Calculated properties

1. am-InGaZnO4, Zn atom (neighbours O at 1.94, 1.96 and 2.08 Å; H at 1.58 Å; nearest metal Zn at 3.02 Å; 1.58 Å from the defect) at interstitial H (charge -1; as H on metal; nearest metals Zn at 1.6 Å, Zn at 1.7 Å, Zn at 3.0 Å, Ga at 3.1 Å and Zn at 3.2 Å): r2SCAN (remark: not checked against measurements; a learned potential made the glass; usually not the lowest form at this charge; without the cell's charged background, about 0.2 eV higher per unit of positive charge; with the core hole its sign may differ) ΔEB(Zn 1s, initial state) with respect to the pristine-film Zn average 0.17 eV, Zn 1s binding energy shift in the initial-state approximation, relative to the same atom without the defect -0.64 eV
2. amorphous In-Ga-Zn oxide (In:Ga:Zn = 1:3:6), Zn atom (bonded to 4 O and 1 H; to 5 O without the defect; 2.05 Å from the defect) at an O vacancy holding one H (charge +1; as H on metal; the missing O was bonded to 2 Ga and 2 Zn; nearest metals Ga at 1.8 Å, Ga at 2.3 Å, Zn at 2.3 Å, Zn at 2.5 Å and Zn at 3.2 Å): r2SCAN (remark: not checked against measurements; a learned potential made the glass; without the cell's charged background, about 0.2 eV higher per unit of positive charge; with the core hole its sign may differ) ΔEB(Zn 1s, initial state) with respect to the pristine-film Zn average 0.70 eV, Zn 1s binding energy shift in the initial-state approximation, relative to the same atom without the defect 0.44 eV
3. a-InZnO (In:Zn = 1:1), Zn atom (neighbours O at 1.98, 1.98, 2.00 and 2.04 Å; nearest metal Zn at 2.85 Å), pristine, quenched model 3: r2SCAN (remark: not checked against measurements; a learned potential made the glass) ΔEB(Zn 1s, initial state) with respect to the pristine-film Zn average 0.03 eV
4. amorphous oxide with a metal composition of In:Ga:Zn = 1:1:2, Zn atom (bonded to 4 O; 2.59 Å from the defect) at an O vacancy (charge 0; the missing O was bonded to 2 In and 2 Zn; nearest metals Zn at 1.7 Å, In at 1.8 Å, In at 2.5 Å, Zn at 2.6 Å and Zn at 3.5 Å): r2SCAN (remark: not checked against measurements; a learned potential made the glass; with the core hole its sign may differ) ΔEB(Zn 1s, initial state) with respect to the pristine-film Zn average 0.14 eV, Zn 1s binding energy shift in the initial-state approximation, relative to the same atom without the defect 0.12 eV
5. a-InZnO (In:Zn = 1:5), Zn atom (bonded to 4 O; 2.84 Å from the defect) at interstitial H (charge -1; as H on metal; nearest metals Zn at 1.6 Å, Zn at 1.7 Å, Zn at 2.7 Å, Zn at 2.8 Å and In at 2.8 Å): r2SCAN (remark: not checked against measurements; a learned potential made the glass; usually not the lowest form at this charge; without the cell's charged background, about 0.2 eV higher per unit of positive charge; with the core hole its sign may differ) ΔEB(Zn 1s, initial state) with respect to the pristine-film Zn average -0.05 eV, Zn 1s binding energy shift in the initial-state approximation, relative to the same atom without the defect -0.07 eV
6. amorphous oxide with a metal composition of In:Ga:Zn = 5:1:3, Zn atom (bonded to 4 O; 3.96 Å from the defect) at interstitial H (charge -1; as H on metal; nearest metals Zn at 1.7 Å, Ga at 1.7 Å, Zn at 2.8 Å, Zn at 2.9 Å and Ga at 3.1 Å): r2SCAN (remark: not checked against measurements; a learned potential made the glass; usually not the lowest form at this charge; includes a lasting rearrangement of the glass; without the cell's charged background, about 0.2 eV higher per unit of positive charge; with the core hole its sign may differ) ΔEB(Zn 1s, initial state) with respect to the pristine-film Zn average -0.14 eV, Zn 1s binding energy shift in the initial-state approximation, relative to the same atom without the defect -0.42 eV
7. amorphous oxide with a metal composition of In:Ga:Zn = 1:1:4, Zn atom (neighbours O at 1.94, 1.95, 1.98 and 1.99 Å; nearest metal Zn at 2.81 Å), pristine, quenched model 3: r2SCAN (remark: not checked against measurements; a learned potential made the glass) ΔEB(Zn 1s, initial state) with respect to the pristine-film Zn average -0.04 eV
8. amorphous In-Ga-Zn oxide (In:Ga:Zn = 4:2:3), Zn atom (bonded to 4 O; 2.99 Å from the defect) at interstitial H (charge -1; as H on metal; nearest metals Ga at 1.6 Å, Zn at 2.0 Å, In at 2.7 Å, Zn at 3.0 Å and Zn at 3.3 Å): r2SCAN (remark: not checked against measurements; a learned potential made the glass; usually not the lowest form at this charge; without the cell's charged background, about 0.2 eV higher per unit of positive charge; with the core hole its sign may differ) ΔEB(Zn 1s, initial state) with respect to the pristine-film Zn average 0.08 eV, Zn 1s binding energy shift in the initial-state approximation, relative to the same atom without the defect -0.44 eV
9. amorphous In-Zn oxide (In:Zn = 1:3), Zn atom (bonded to 3 O and 1 H; to 4 O without the defect; 1.79 Å from the defect) at an O vacancy holding one H (charge +1; as H on metal; the missing O was bonded to 1 In and 3 Zn; nearest metals Zn at 1.9 Å, Zn at 2.0 Å, In at 2.3 Å, Zn at 2.4 Å and Zn at 3.1 Å): r2SCAN (remark: not checked against measurements; a learned potential made the glass; without the cell's charged background, about 0.2 eV higher per unit of positive charge; with the core hole its sign may differ) ΔEB(Zn 1s, initial state) with respect to the pristine-film Zn average 0.87 eV, Zn 1s binding energy shift in the initial-state approximation, relative to the same atom without the defect 0.78 eV
10. a-GaZnO (Ga:Zn = 1:1), Zn atom (bonded to 4 O; 2.62 Å from the defect) at interstitial H (charge -1; as H on metal; nearest metals Zn at 1.6 Å, Ga at 2.6 Å, Zn at 2.6 Å, Zn at 3.0 Å and Ga at 3.1 Å): r2SCAN (remark: not checked against measurements; a learned potential made the glass; usually not the lowest form at this charge; without the cell's charged background, about 0.2 eV higher per unit of positive charge; with the core hole its sign may differ) ΔEB(Zn 1s, initial state) with respect to the pristine-film Zn average 0.08 eV, Zn 1s binding energy shift in the initial-state approximation, relative to the same atom without the defect -0.03 eV
11. a-InZnO (In:Zn = 1:2), Zn atom (bonded to 5 O; 3.71 Å from the defect) at an O vacancy holding two H (charge +2; as one H on metal and a hydroxyl; the missing O was bonded to 2 In and 2 Zn; nearest metals Zn at 1.9 Å, In at 2.0 Å, In at 2.3 Å, Zn at 3.0 Å and Zn at 3.5 Å): r2SCAN (remark: not checked against measurements; a learned potential made the glass; without the cell's charged background, about 0.2 eV higher per unit of positive charge; with the core hole its sign may differ) ΔEB(Zn 1s, initial state) with respect to the pristine-film Zn average 0.02 eV, Zn 1s binding energy shift in the initial-state approximation, relative to the same atom without the defect 0.13 eV
12. amorphous oxide with a metal composition of In:Ga:Zn = 1:2:1, Zn atom (bonded to 4 O; 3.47 Å from the defect) at an O vacancy (charge 0; the missing O was bonded to 1 In, 2 Ga and 1 Zn; nearest metals Ga at 1.6 Å, In at 1.6 Å, Zn at 1.9 Å, Ga at 3.2 Å and Ga at 3.2 Å): r2SCAN (remark: not checked against measurements; a learned potential made the glass; includes a lasting rearrangement of the glass; with the core hole its sign may differ) ΔEB(Zn 1s, initial state) with respect to the pristine-film Zn average -0.45 eV, Zn 1s binding energy shift in the initial-state approximation, relative to the same atom without the defect -0.02 eV
13. amorphous oxide with a metal composition of In:Ga:Zn = 2:1:3, Zn atom (with a share of the trapped electrons; neighbours O at 1.94, 2.03 and 2.05 Å; nearest metal In at 2.80 Å; 1.71 Å from the defect) at an O vacancy (charge 0; the missing O was bonded to 1 In, 1 Ga and 2 Zn; nearest metals Zn at 1.7 Å, In at 1.7 Å, Ga at 2.0 Å, Zn at 2.4 Å and Zn at 3.5 Å): r2SCAN (remark: not checked against measurements; a learned potential made the glass; it may ionize in a larger cell; includes a lasting rearrangement of the glass; with the core hole its sign may differ) ΔEB(Zn 1s, initial state) with respect to the pristine-film Zn average 0.72 eV, Zn 1s binding energy shift in the initial-state approximation, relative to the same atom without the defect 0.20 eV
14. amorphous Ga-Zn oxide (Ga:Zn = 1:5), Zn atom (neighbours O at 1.94, 2.10 and 2.13 Å; H at 1.68 Å; nearest metal Zn at 2.71 Å; 1.68 Å from the defect) at interstitial H (charge -1; as H on metal; nearest metals Zn at 1.7 Å, Zn at 2.0 Å, Zn at 2.2 Å, Zn at 3.0 Å and Ga at 3.2 Å): r2SCAN (remark: not checked against measurements; a learned potential made the glass; usually not the lowest form at this charge; without the cell's charged background, about 0.2 eV higher per unit of positive charge; with the core hole its sign may differ) ΔEB(Zn 1s, initial state) with respect to the pristine-film Zn average 0.18 eV, Zn 1s binding energy shift in the initial-state approximation, relative to the same atom without the defect -0.18 eV
15. amorphous oxide with a metal composition of In:Ga:Zn = 5:1:6, Zn atom (bonded to 4 O; 2.89 Å from the defect) at interstitial H (charge -1; as a hydroxyl; nearest metals Zn at 2.4 Å, Zn at 2.5 Å, In at 2.7 Å, Zn at 2.9 Å and Zn at 3.3 Å): r2SCAN (remark: not checked against measurements; a learned potential made the glass; it may ionize in a larger cell; metals trap two of the electrons, and in HSE06 such forms are almost never as stable as charge +1; without the cell's charged background, about 0.2 eV higher per unit of positive charge; with the core hole its sign may differ) ΔEB(Zn 1s, initial state) with respect to the pristine-film Zn average -0.68 eV, Zn 1s binding energy shift in the initial-state approximation, relative to the same atom without the defect -0.14 eV
16. a-GaZnO (Ga:Zn = 1:2), Zn atom (bonded to 4 O; 3.54 Å from the defect) at an O vacancy (charge +2; the missing O was bonded to 2 Ga and 2 Zn; nearest metals Ga at 2.1 Å, Zn at 2.4 Å, Zn at 2.8 Å, Ga at 3.0 Å and Zn at 3.4 Å): r2SCAN (remark: not checked against measurements; a learned potential made the glass; includes a lasting rearrangement of the glass; without the cell's charged background, about 0.2 eV higher per unit of positive charge; with the core hole its sign may differ) ΔEB(Zn 1s, initial state) with respect to the pristine-film Zn average 0.39 eV, Zn 1s binding energy shift in the initial-state approximation, relative to the same atom without the defect 0.31 eV
17. amorphous oxide with a metal composition of In:Ga:Zn = 1:3:2, Zn atom (bonded to 4 O; 2.74 Å from the defect) at interstitial H (charge -1; as a hydroxyl; nearest metals Ga at 2.4 Å, Zn at 2.5 Å, Zn at 2.5 Å, Zn at 2.7 Å and Ga at 2.7 Å): r2SCAN (remark: not checked against measurements; a learned potential made the glass; metals trap two of the electrons, and in HSE06 such forms are almost never as stable as charge +1; includes a lasting rearrangement of the glass; without the cell's charged background, about 0.2 eV higher per unit of positive charge; with the core hole its sign may differ) ΔEB(Zn 1s, initial state) with respect to the pristine-film Zn average 0.38 eV, Zn 1s binding energy shift in the initial-state approximation, relative to the same atom without the defect -0.13 eV
18. amorphous In-Ga-Zn oxide (In:Ga:Zn = 2:1:1), Zn atom (bonded to 4 O; 3.43 Å from the defect) at an O vacancy holding one H (charge -1; as H on metal; the missing O was bonded to 3 In and 1 Zn; nearest metals Zn at 1.8 Å, In at 2.2 Å, In at 2.7 Å, In at 2.8 Å and In at 3.4 Å): r2SCAN (remark: not checked against measurements; a learned potential made the glass; it may ionize in a larger cell; metals trap two of the electrons, and in HSE06 such forms are almost never as stable as charge +1; without the cell's charged background, about 0.2 eV higher per unit of positive charge; with the core hole its sign may differ) ΔEB(Zn 1s, initial state) with respect to the pristine-film Zn average -0.19 eV, Zn 1s binding energy shift in the initial-state approximation, relative to the same atom without the defect 0.22 eV
19. amorphous oxide with a metal composition of In:Ga:Zn = 3:1:2, Zn atom (bonded to 4 O; 3.40 Å from the defect) at an O vacancy (charge 0; the missing O was bonded to 1 In and 3 Zn; nearest metals In at 1.7 Å, Zn at 2.0 Å, Zn at 2.3 Å, Zn at 2.5 Å and Zn at 3.4 Å): r2SCAN (remark: not checked against measurements; a learned potential made the glass; it may ionize in a larger cell; with the core hole its sign may differ) ΔEB(Zn 1s, initial state) with respect to the pristine-film Zn average 0.12 eV, Zn 1s binding energy shift in the initial-state approximation, relative to the same atom without the defect 0.01 eV
20. a-GaZnO (Ga:Zn = 5:1), Zn atom (bonded to 4 O; 2.39 Å from the defect) at interstitial H (charge -1; as a hydroxyl; nearest metals Ga at 2.3 Å, Zn at 2.4 Å, Ga at 2.5 Å, Ga at 2.6 Å and Ga at 2.7 Å): r2SCAN (remark: not checked against measurements; a learned potential made the glass; metals trap two of the electrons, and in HSE06 such forms are almost never as stable as charge +1; includes a lasting rearrangement of the glass; without the cell's charged background, about 0.2 eV higher per unit of positive charge; with the core hole its sign may differ) ΔEB(Zn 1s, initial state) with respect to the pristine-film Zn average -0.18 eV, Zn 1s binding energy shift in the initial-state approximation, relative to the same atom without the defect 0.14 eV
21. amorphous oxide with a metal composition of In:Ga:Zn = 2:3:1, Zn atom (bonded to 4 O; 2.85 Å from the defect) at interstitial H (charge -1; as H on metal; nearest metals In at 1.8 Å, Ga at 1.8 Å, Zn at 2.8 Å, Ga at 3.0 Å and In at 3.1 Å): r2SCAN (remark: not checked against measurements; a learned potential made the glass; usually not the lowest form at this charge; without the cell's charged background, about 0.2 eV higher per unit of positive charge; with the core hole its sign may differ) ΔEB(Zn 1s, initial state) with respect to the pristine-film Zn average -0.08 eV, Zn 1s binding energy shift in the initial-state approximation, relative to the same atom without the defect 0.01 eV
22. a-InZnO (In:Zn = 5:1), Zn atom (neighbours O at 1.97, 1.97 and 2.03 Å; H at 1.65 Å; nearest metal In at 2.93 Å; 1.65 Å from the defect) at interstitial H (charge -1; as H on metal; nearest metals Zn at 1.6 Å, In at 1.9 Å, In at 2.9 Å, Zn at 3.1 Å and In at 3.5 Å): r2SCAN (remark: not checked against measurements; a learned potential made the glass; usually not the lowest form at this charge; without the cell's charged background, about 0.2 eV higher per unit of positive charge; with the core hole its sign may differ) ΔEB(Zn 1s, initial state) with respect to the pristine-film Zn average 0.50 eV, Zn 1s binding energy shift in the initial-state approximation, relative to the same atom without the defect 0.37 eV